Simulation summary

With r2SCAN, we obtain for hexagonal BeLi9Ge2 (space group P6/mmm) a net magnetic moment μ of 0.00 Bohr magnetons per atom. Calculations on Fr4TlIBr4 (space group Cm) with r2SCAN+rVV10 yield a net magnetic moment μ of 0.00 Bohr magnetons per atom.